{"formula": "MnS6F2", "sg": "#12", "case": "spin-paired calculation", "xc": "rev-vdW-DF2", "volume [Å³ per atom]": 16.9}